Calculated properties

When an O atom (neighbours In at 2.07 Å (which has 5 O), In at 2.09 Å (4 O), In at 2.20 Å (6 O); 2.55 Å from the defect) at an O vacancy holding one H (charge +1; as H on metal; the missing O was bonded to 3 In; nearest metals In at 2.1 Å, In at 2.2 Å, In at 2.4 Å, In at 3.1 Å and In at 3.2 Å) in a-InGaZnO (In:Ga:Zn = 4:2:3) is calculated with HSE06 on r2SCAN geometries (remark: such values missed their lab check; a learned potential made the glass), the ¹⁷O quadrupolar coupling constant C_Q is 6.68 MHz and the asymmetry parameter of the nuclear quadrupole interaction is 0.66.